optB86b-vdW predicts that a bilayer of GaSe-type Ga2SSe (S-Ga-Ga-Se from the bottom) midway between AbbA BaaB and AbbA CbbC stacking (bottom-up stacking notation, uppercase anions) (remark: not checked against measurements; sensitive to the choice of valence shells) has an energy relative to AbbA BaaB stacking of 12.83 meV per unit cell and an interlayer spacing between the facing atomic planes of 3.288 Å.